Simulation summary

We ran DFT (PBE) on CaPbHf2O6 [P4/mmm] and found that its calculated density is 8.279 g/cm³, its nearest-neighbor distance averaged over all atoms is 2.223 Å, its lattice parameter along the a axis is 4.124 Å, its lattice parameter c is 8.257 Å and its average distance from the Hf site to its 6 nearest neighbors is 2.063 Å.
We ran DFT (PBEsol) on CeRu2Si2 [I4/mmm] (ε_[100] = -3%, uniaxial) (remark: doubtful) and found that its DOS within ~0.2 eV of EF is 1.130 states/eV per atom and its largest on-site spin moment is 0.000 μB.
When PbGe3Se2Te2 [C2/m] is calculated with MACE-MPA-0 (machine-learned potential), the E_form is -0.2 eV/atom.
We ran DFT (LDA) on Pt2TiCu9 [P4/mmm] (keeping the Pt2NiCu9 lattice) and found that its DOS within ~0.4 eV of EF is 0.601 states/eV per atom.
We ran DFT (PBE) on TiRuNiSi2 [I-4m2] and found that its V/N is 14 A^3/atom.
When Ge2BiSbTe5 [R3m] (under 3 GPa) is calculated with hybrid DFT (HSE06) (remark: doubtful: the gap is so narrow that the bands may be crossed or inverted), the computed lowest direct bandgap is 0.350 eV.
We ran DFT (PBE) on MnZnCl4 [Cmmm] (remark: doubtful) and found that its largest on-site spin moment is 4.441 μB.
We ran MACE-MPA-0 (machine-learned potential) on In3SbS4 [I-42m] (remark: doubtful: it relaxed to a cell whose proportions differ from the given one's by over 8%) and found that its wavenumber of the lowest-lying optical phonon at the Brillouin zone centre (negative if imaginary) is -57.66 cm⁻¹.
When ordered Sc2Se1.5Te1.5 [C2] (shear strain of +3.6% between the [010] and [001] directions) is calculated with PW91, the computed band-gap energy is 0.7 eV.
We ran DFT (PBE) on HfTi2Ta3N6 [Pmm2] (-0.75% uniaxial strain along [001]) and found that its computed band-gap energy is 0.0 eV.
We ran DFT (PBEsol) on B2 CoAl (ε_[111] = +1.5%, uniaxial) and found that its wavenumber of the lowest-lying optical phonon at the Brillouin zone centre (negative if imaginary) is 318.9 cm⁻¹.
When TiWO5 [Pmma] is calculated with DFT (r2SCAN) (remark: doubtful: it includes the strain energy of another functional's geometry), the E_form is -2.6 eV/atom.